DFT results

MACE-MPA-0 (machine-learned potential) predicts that La3FeSb in P4mm has a min. optical phonon freq. at Γ (imag. as negative) of 50.55 cm^-1.

DFT-r2SCAN predicts that Cu8Co in I4/mmm has a min. optical phonon freq. at Γ (imag. as negative) of 141.3 cm^-1.

DFT-HSE06 predicts that MgLaPd2Ge in I-4m2 has a min. optical phonon freq. at Γ (imag. as negative) of 65.42 cm^-1.

DFT-HSE06 predicts that K2PbHfTe4 in P2/m (at 2 GPa) has a min. optical phonon freq. at Γ (imag. as negative) of 38.16 cm^-1.

optB88-vdW gives B2 NiAl ([001], [110] shear strain component = +4.5%) a min. optical phonon freq. at Γ (imag. as negative) of 249.5 cm^-1.

DFT-PBEsol gives B3PAsSb in P3m1 a min. optical phonon freq. at Γ (imag. as negative) of 101.3 cm^-1, a ⟨ε_∞⟩ of 10.36, a direction-averaged CLTE at 300 K of 3.981 ppm/K, an α_⊥c(300 K) of 4.184 ppm/K, a c-axis coefficient of thermal expansion (CTE) at 300 K of 3.572 ppm/K and a Grüneisen parameter at 300 K of 0.798.

HSE12s predicts that BaTa2Se6 in P-31m has a min. optical phonon freq. at Γ (imag. as negative) of -49.77 cm^-1.

DFT-PBEsol predicts that CdZn3SnO6 in R3m has a min. optical phonon freq. at Γ (imag. as negative) of 42.49 cm^-1.